Within r²SCAN+rVV10, Cd₂K₂Te₂Se in C2/m is found to have an electron band mass of 0.26 m0.
YGdO₂Cl₂ in P4mm was studied in r²SCAN shifted to the HSE06 gap, where its static refractive index n(0) equals 1.95, its ε∞ equals 3.79, its n(589 nm) equals 1.97, its birefringence Δn at long wavelengths equals 0.040, its Δn(589 nm) equals 0.042 and its Abbe's number equals 51.
Within r²SCAN+U, TiMnO₄ in P2₁/c is found to have a single-crystal elastic constant C11 of 377 GPa, a single-crystal elastic constant C12 of 196 GPa, a single-crystal elastic constant C13 of 137 GPa, a single-crystal elastic constant C22 of 307 GPa, a single-crystal elastic constant C23 of 176 GPa and a single-crystal elastic constant C33 of 442 GPa.
Within r²SCAN+rVV10, C₁₂H₁₆Br₂CuN₈ in C2/c is found to have a heat of formation of -0.12 eV atom⁻¹.
Within r2SCAN meta-GGA, Rh₅Mg₄Y in P4/mmm is found to have a heat of formation of -0.54 eV atom⁻¹.
Within r2SCAN meta-GGA, AuCa₃ in Cmcm is found to have a mean atoms-in-molecules (AIM) basin volume for Ca of 23.8 Å^3 and a mean atoms-in-molecules (AIM) basin volume for Au of 60.7 Å^3.
RbNaVTe3 in Cmcm was studied in r²SCAN+rVV10, where its magnetic moment equals 0.00 μB/atom.
Within r2SCAN meta-GGA, Fe₄Sr₂CP₃ in Amm2 is found to have an avg. Bader charge (Sr) of 1.42 e, an avg. Bader charge (Fe) of 0.51 e, an avg. Bader charge (C) of -1.36 e and an avg. Bader charge (P) of -1.17 e.